DFT results

RbGaC2O6 [R-3], same cell size and shape as RbAlC2O6 by HSE06 hybrid DFT -> calculated smallest direct gap 6.694 eV
RbLi2BiCl6 [R-3] by DFT (PBEsol) -> m_h* (harmonic average over directions) 3.131 m₀, modulus of rigidity (Hill average) 7.56 GPa, VRH-averaged elastic modulus E 19.41 GPa, C11 31.52 GPa, C12 10.49 GPa, C13 7.58 GPa